Computed values

Q: What does rev-vdW-DF2//r2SCAN+rVV10 give for adsorbed OH on β-Si₃N₄(0001) terminated with 6.0 F plus 6.0 NH per nm² (intact molecule, surface coverage 0.67 nm^-2) (remark: not checked against measurements; the gap nearly closes, so it's sensitive to the cell and method; a bond of the surface opens)?
A: The adsorption energy (negative if bound) is -1.15 eV.

Task: estimate the ωB97M-V//ωB97X-D3(BJ) result for gaseous ZrCpMe3 (name: (cyclopentadienyl)trimethylzirconium) (remark: not checked against measurements).
Answer: vertical ionization energy 9.00 eV, adiabatic ionization energy 8.21 eV, adiabatic electron affinity 0.09 eV and anion vertical detachment energy 0.62 eV